DFT-r2SCAN run on monoclinic In₈HgCdSb₈Se₂ (Cm) finished: energy of mixing from CdIn4Sb4Se and HgIn4Sb4Se in the R3m structure = -1.106 meV/atom